Simulation summary

A sheet of UO2F2 (R-3m) (4 layers) was studied in HISS+SOC, where its electron affinity equals 5.05 eV.
a (10-10)-oriented Pt2ScLaGe2 surface (P-3m1, trigonal) (11.3 Å film) was studied in vdW-DF-C09 (remark: doubtful: it includes the strain energy of another functional's geometry), where its surface energy equals 2.00 J/m2.
pyrite-type SiN2 was studied in DFT (PBEsol), where its calculated widest gap near the Fermi level equals 5.101 eV and its calculated gap between filled and empty levels equals 5.101 eV.
Ga4RhRu5Mn2 (Cm, monoclinic) was studied in DFT (r2SCAN) (remark: not the ground state), where its density of states within about 0.4 eV of the Fermi level equals 0.570 states/eV per atom, its spin polarisation near the Fermi level equals 33.29 %, its largest spin moment on one atom equals 3.435 μB and its energy of mixing from MnRh3Ga2 and MnRu3Ga2 in the Cmmm structure equals 1.073 meV/atom.
Within r²SCAN+rVV10, the (010) surface of FeSb2 (Pnnm) (16.1 Å film) (remark: doubtful) is found to have a work function of 4.93 eV.
Neutral platinum on the copper site in CuPt3Ca2 (R-3m, rhombohedral) (24-atom cell, from the pure elements) was studied in DFT (PBEsol), where its formation energy equals -0.54 eV.
Within DFT (PBEsol), a (100)-oriented Pd7Nb surface (I4/mmm, tetragonal) (7.8 Å film) is found to have a calculated band gap of 0.00 eV.
Within hybrid DFT (HSE06), Al7GeC4O4 (R3m, rhombohedral) (middle pair) (remark: doubtful: it includes the strain energy of another functional's geometry) is found to have an interaction energy of the pair (negative for attraction) of -1.672 eV.
The (100) surface of Nb3N (Pnma) (8.2 Å film) was studied in DFT (r2SCAN), where its density of states within about 0.2 eV of the Fermi level equals 0.564 states/eV per atom.
Within DFT (r2SCAN), Al2GaPSb2 (Cm, monoclinic) is found to have a formation energy of -0.36 eV/atom.
A bismuth-on-selenium substitution (site 4 of 7) in ordered TaMoS0.5Se3.5 (Pm, monoclinic) (1 in 14) was studied in mBEEF, where its density of states within about 0.4 eV of the Fermi level equals 0.482 states/eV per atom.
An aluminum-on-gallium substitution (site 2 of 2) in GaLiRb2F6 (R-3m, rhombohedral) (1 in 4) was studied in DFT (r2SCAN), where its lattice constant a equals 5.830 Å, its lattice constant c equals 28.26 Å, its mean distance from the doped site to its 6 nearest neighbours equals 1.810 Å and its change in volume per atom equals -0.772 %.
Within DFT (PBEsol), a lithium-on-gold substitution (site 4 of 5) in InAu12Mg3 (P4/mmm, tetragonal) (1 in 24) is found to have a substitution energy of -0.52 eV.
a (100)-oriented AuNiPdTi surface (I-4m2, tetragonal) (5.8 Å film) was studied in DFT (r2SCAN), where its calculated band gap equals 0.00 eV.
Within r²SCAN+SOC, Sc4Te4Se (C2/m, monoclinic) is found to have a density of states within about 0.4 eV of the Fermi level of 0.461 states/eV per atom.
Within DFT (LDA), an atomically thin sheet of Au3TlO6 (C2/m, monoclinic) (1 layer) is found to have an electron affinity of 5.17 eV.